Computed values

compound, functional, remark, thermochemical threshold E_th(0 K) [eV]
gas-phase DEA pathway of Bi(SH)3 with Bi(SH)2⁻ as the ionic fragment and SH as the neutral fragment, CCSD(T)//ωB97X-D3(BJ), not checked against measurements, 0.25